{"compound": "Mg5Pd6Pt", "space_group": "Immm", "method": "r2SCAN", "avg. Bader vol. (Mg) [Å³]": 5.4, "avg. Bader vol. (Pd) [Å³]": 22.8, "avg. Bader vol. (Pt) [Å³]": 21.5}